{"formula": "Ag₂SiTe₃", "sg": "Cc", "case": "(0 1 0) surface plane, 6.6 Å film", "xc": "MS0", "ionization potential [eV]": 5.25}
{"formula": "Ni5Al", "sg": "P-62m", "xc": "PBEsol", "density of electronic states g(E) within roughly 0.4 eV on either side of the Fermi level [states/eV per atom]": 1.419, "spin polarization near E_F [%]": -20.04, "highest spin moment of any atom [μ_B]": 0.234}